First-principles data

| Formula | Case | Functional | Remark | Barrier to jump into a neighbouring Nb vacancy [eV] | Activation energy of the vacancy hop relative to that of Nb itself (difference in barriers minus vacancy binding) [eV] |
|---|---|---|---|---|---|
| substitutional Li on the Nb site in amorphous NbN | mean over sites | r2SCAN | not checked against measurements; a learned potential made the glass; some hops end in hardly any well; only 2 sites gave a value; sites were chosen for an easy hop of the host's atom | 0.39 | -1.85 |